Within PBE0-D3(BJ) on r²SCAN+rVV10 geometries, the reaction Si-CH3 + CH3OH → Si-OCH3 + CH4 of one molecule with one Si-CH3 bond in a-SiC:H (42 at.% H, Si40C44H60) (at one 1.89 Å bond picked as typical, with the attacked Si bonded to 4 C, and the leaving C to 3 H and 1 Si at angles of 111°, 111° and 112° to the bond) (remark: the same calculation in r2SCAN+rVV10 missed its lab check on reaction energies; the glass is a bond-switching model) is found to have an energy of reaction (referenced to the free gas and pristine glass, with the byproduct desorbed to the gas phase, negative when favorable) of -1.07 eV.
The band of the bend of OH bonded to three Al (the higher in wavenumber of 2 such; one mode per cell) at the reacting site after the step O-SiMe3* + Al2Me6 → O-Al2Me5* + SiMe4 (earlier: SiMe3(NMe2) binds at O-H and loses NMe2 as HNMe2) on OH-terminated α-Al2O3(0001) with 15.3 bridging OH nm⁻² (1.4 nm² cell) was studied in r²SCAN+rVV10 (remark: not checked against measurements; the product may have lower forms), where its infrared intensity I⊥ (per cell, field perpendicular to the surface plane) equals 26 km/mol.
Within LAK on r²SCAN+rVV10 geometries, 2H-MoS2 (P63/mmc) with Tc on 4.17% of the Mo sites (7.7×10²⁰ cm⁻³) (bulk layered crystal, periodic array of neutral dopants, at the undoped r2SCAN+rVV10 lattice, site symmetry mm2, no spin-orbit coupling) (remark: not checked against measurements; another form is close in energy, and other methods may prefer it) is found to have a total magnetic moment per dopant of 1 μ_B, a Tc local moment of 0.51 μ_B and a magnetic moment on the neighbours of Tc of 0.10 μ_B.
The reaction N2(g) → N2* (addition to dangling bonds; one N atom bonds to each site) at two top atoms that face each other across a trough (bare Si and bare C) on otherwise H-saturated 4H-SiC(11-20) (1.07 nm² cell) was studied in r²SCAN+rVV10, where its zero-point energy correction to the reaction energy from the separated reactants to the product equals 0.09 eV.
Within r²SCAN+rVV10 on r²SCAN geometries, the recoil ejection of SiF3 from the surface of slab of Si(100)-(2×1) with each dimer atom capped by one H and HF subsequently added at an areal density of 5.1 nm⁻² (kick along the outward normal to the group SiF3 as a whole, which has 1 Si-Si bond to the surface and whose Si lies 1.48 Å below the highest atom, 1.18 nm² cell at 0 K) (remark: the same calculation in r2SCAN missed its lab check on differences between elements' cohesive energies) is found to have a frozen-fragment dissociation energy for loss of neutral SiF3 of 3.45 eV.
Within r²SCAN+rVV10, substitutional tantalum on the gallium site in ordered Ga0.5Al0.5Sb in #115 (an ordered alloy) (remark: the spin is unsure) is found to have a number of unpaired electrons in the +1 charge state of 1, a number of unpaired electrons in the 0 charge state of 2, a local magnetic moment on the Ta atom in charge state +1, within its PAW sphere of 0.68 μ_B and a local magnetic moment on the Ta atom in charge state 0, within its PAW sphere of 1.22 μ_B.
Vacancy-mediated palladium diffusion in rhodium silicide in #62 (on Rh's site, paired with a vacancy of Rh, axes b < a < c) was studied in r2SCAN meta-GGA, where its net atomic charge of Pd from Bader analysis, lowest-energy state equals -0.60 e, its μ(Pd) in the lowest-energy state equals 0 μ_B, its ground-state relaxation volume equals -4.1 Å3, its d_min(Pd-Si) in the lowest-energy configuration equals 2.42 angstrom and its d_min(Pd-Rh) in the lowest-energy configuration equals 2.82 angstrom.
Within r²SCAN ΔSCF on r²SCAN+rVV10 geometries, a surface Zn atom (bonded to 3 O, and to Cl of the adsorbate; 1.6 Å below the adsorbate-free surface's top heavy atom) beside reacted MoO2Cl2 (split into ClHMoO3 (with OH from the slab, with no bond to the surface) and Cl (on Zn)) on hydroxylated w-ZnO(10-10), 3.0 OH_t + 3.0 OH_b + 3.0 H2O per nm² (coverage 0.75 per nm²) (remark: its lab check passed, but had no case like this; its calibration, in a metal, may not carry over; other products may be lower) is found to have a Zn 2p3/2 BE (vs. E_vac of the adsorbate-free surface, one-point calibration to experiment) of 1026.27 eV.